Computed values

| Crystal | Space group | Functional | Hyperbolic bandwidth [eV] | Average interband ε₂ between 800 and 2500 nm |
|---|---|---|---|---|
| Ca$_3$Ag$_8$Sn | R3m | r²SCAN | 0.00 | 57 |